Calculated properties

[rev-vdW-DF2] 4H-SiC(0001), with one OH on each top Si atom, ordered monolayer of the aminosilane C15H35NOSi (O-H* + R-SiMe2(NMe2) → O-SiMe2R* + HNMe2, R = 11-hydroxyundecyl), 2.44 molecules per nm², 1 per cell (remark: this kind of calculation missed its lab check; on the hexagonally stacked one of this polytype's two terraces): molecular layer thickness, taken as the vertical distance from the uncoated surface's top atom to the layer's top atom, H not counted = 9.5 Å
[harmonic transition-state theory on r2SCAN+rVV10//rev-vdW-DF2] BH2OCH(CH2N(CH3)2)(CH3)* → dmap* + BH2* on Ni(111), dmap: 1-dimethylamino-2-propoxide (remark: the same calculation in rev-vdW-DF2 missed its lab check on barriers; a lower, chelated state may have been missed): log10 of the rate constant of the forward reaction in s⁻¹ at 200 °C = 3.3, log10 of the rate constant of the forward reaction in s⁻¹ at 300 °C = 4.9, log10 of the rate constant of the forward reaction in s⁻¹ at 400 °C = 6.1
[r2SCAN] quartz (SiO2) (P3_221), magnesium–potassium defect pair (Mg_Si–K_i), most stable configuration of each charge state (remark: depends on the cell's size; not checked against measurements): shift per unit pressure of the (0/-1) defect level measured from the valence band edge, ET − EV = 63 meV/GPa, pressure coefficient of EC − ε(0/-1) = 30 meV/GPa
[HSE06] wurtzite GaN (P63mc), Ca on Ga's site next to Cd on Ga's site, charge +1, spin 3/2, about C1 symmetry, nucleus: Ga with 4 N at 1.92 to 1.96 Å, 1.96 Å from the atom with the most spin, the lower in isotropic coupling's size of 2 such (remark: a state with opposed spins is lower; the ground state is unsure): e²qQ/h for ⁶⁹Ga = 22.2 MHz, quadrupolar asymmetry parameter ηQ = 0.25, Voronoi spin population of the atom = -0.008 electrons, s-orbital spin population in the atom's PAW sphere = -0.006 electrons, Np↑ − Np↓ in the atom's PAW sphere = -0.011 electrons, Nd↑ − Nd↓ in the atom's PAW sphere = 0.008 electrons
[a mean-field microkinetic model on rev-vdW-DF2 (worse than guessing on published processes)] MoOCl4/(CH3)3CNH2 thermal ALD of Mo2N on Mo/N-terminated β-Mo2N(001), doses: 10 Pa for 2 s then 100 Pa for 10 s, with 5 s purges (remark: this model missed its lab check; the model lacks some of a nitride's states, so a lack of growth may be false; no growth of Mo2N, with solid MoCl2 favoured; that may be false, as this functional puts deposition too far uphill): net Mo loading per cycle at T = 100 °C = 0.00 atoms/nm², net N loading per cycle at T = 100 °C = 0.00 atoms/nm², net Mo loading per cycle at T = 200 °C = 0.00 atoms/nm², net N loading per cycle at T = 200 °C = 0.00 atoms/nm², net Mo loading per cycle at T = 300 °C = 0.00 atoms/nm², net N loading per cycle at T = 300 °C = 0.00 atoms/nm²
[RPBE//rev-vdW-DF2] elementary step Ir(hfac)(CO)2* → Ir(hfac)(CO)* + CO* on B-precovered Ir(111) (23.0 B/nm²), 1.61 nm² cell, hfac: hexafluoroacetylacetonate (remark: the surface itself rearranges; the layer rearranges into a higher form than its reference, and a lower one may exist; the layer has a lower arrangement that the search missed; the search may have missed a lower arrangement of the layer): energy barrier for the surface reaction from the adsorbed initial state = 0.86 eV
[optB86b-vdW on r2SCAN geometries] Ta (P4_2/mnm), substitutional iron dopant (FeTa), most favorable crystallographically distinct site: local magnetic moment on Fe = 0.37 Bohr magnetons
[LC-ωPBE-D3(BJ)/SMD//B3LYP-D4] reaction in water in which H2SO5 oxidizes the Si–H bond of Si(SiH3)2(OH)–H (a molecular model of silicon), stepwise oxidation by 1 molar preassociated etchant with 3 added explicit waters (remark: this method missed its lab check): reactant-complex free energy at 25 °C, referenced to the free reactants = 15.0 kJ/mol, ΔG‡(TS1) relative to separated reactants (Si–O formation + 2 H transfers, 25 °C) = 58.7 kJ/mol, free energy of the adduct intermediate relative to the isolated reactants at 25 °C = 37.1 kJ/mol, ΔG(TS2) relative to separated reactants at 25 °C, H–O forms, Si–H breaks, O–O breaks and 2 H transfers = 132.4 kJ/mol, ΔGPC relative to isolated reactants (T = 25 °C) = -434.4 kJ/mol
[r2SCAN] Ta_Ru in a-Ru72B28, site average (remark: not checked against measurements; a learned potential made the glass): ΔE_sub, reference: bulk Ta, bulk Ru = -1.12 eV
[r2SCAN] H interstitial in amorphous In-Sn-Zn-O (In:Sn:Zn = 4:1:1), site average (remark: a learned potential made the glass; not checked against measurements): smallest single-jump barrier for the proton to move to another O, charge +1 = 0.56 eV
[binary-encounter-Bethe (BEB) theory on G0W0 levels//ωB97X-D3(BJ)] gaseous AlH2(OEt), name: ethoxodihydridoaluminium (remark: not checked against measurements): electron impact energy at maximum σ_ion = 73 eV
[r2SCAN+rVV10] O-deficient orthorhombic Pca2_1 ZrO2 with uncompensated vacancies on 1.56% of the O sites, (111) film, in-plane strain 0% (biaxial), Zr32O63 cell, uniform P → −P via Pbcm, O ions crossing cation planes (remark: this method missed its lab check; real films switch at far lower fields): theoretical intrinsic coercivity from the steepest slope of the polarization-reversal path, forward = 13.4 MV/cm, backward-switching intrinsic Ec, from the steepest gradient of the energy–polarization path = 13.5 MV/cm
[r2SCAN+rVV10] SiF4 adsorbed on an amorphous HfO2 surface carrying 6.7 F per nm², non-dissociative adsorption, θ = 0.84 nm⁻² (remark: one small patch, and a learned potential made the glass; the surface is metastable, as it has a lower form; a bond of the surface opens): shortest bond from adsorbate F to surface Hf = 2.15 Å, shortest bond from adsorbate Si to surface O = 1.64 Å, maximum change in Si–F bond length upon adsorption = 0.202 Å
[HSE06] ordered Hf0.5Zr0.5O2 (Pc), interstitial nitrogen atom (N_i), M_tot = 1 μ_B at q = -2, M_tot = 0 μ_B at q = -3 (remark: one charge is never the lowest (negative U); the same atoms are lower as another defect; such values missed their lab check): FWHM at 0 K of the luminescence from electron capture by a centre of charge -2 = 0.60 eV
[HSE06 on r2SCAN geometries] amorphous indium gallium zinc oxide with an atomic ratio of In:Ga:Zn = 1:2:1, O atom (bonded to 2 In, 1 Ga and 1 Zn; 3.20 Å from the defect) at an O vacancy holding two H (charge +2; as one H on metal and a hydroxyl; the missing O was bonded to 1 In, 1 Ga and 1 Zn; nearest metals Zn at 1.9 Å, Ga at 2.1 Å, In at 2.9 Å, Ga at 3.3 Å and Ga at 3.3 Å) (remark: such values missed their lab check; a learned potential made the glass): nuclear quadrupole coupling constant C_Q of ¹⁷O = -3.63 MHz
[r2SCAN] 2H-AlN, gallium–nitrogen defect pair (Ga_Al–N_i), most stable configuration of each charge state (remark: one charge would lose its carrier to a band; not checked against measurements): (3+/2+) triple donor level above the valence band = -0.35 eV, shift per unit pressure of the (+3/+2) defect level measured from the valence band edge, ET − EV = -13 meV/GPa, pressure coefficient of EC − ε(+3/+2) = 56 meV/GPa